Simulation summary

compound; system; functional; remark; reacting Ru-O distance at the transition state [Å]; reacting Ru-C distance at the transition state [Å]
amorphous SiO2 with 4.1 OH per nm²; "reaction Ru(acac)2(CO)2 → Ru(acac)2(CO)* + CO (Ru(acac)2(CO)2 = bis(acetylacetonato)dicarbonylruthenium) at a full inhibitor layer of acetic acid (bound by AcOH + OH* → C2H3O2* + H2O; 3.4 per nm²), 1.45 nm² cell"; r²SCAN+rVV10; "an unconfirmed saddle; one patch of a glass that a learned potential made; the slab has a lower form"; 3.03; 2.98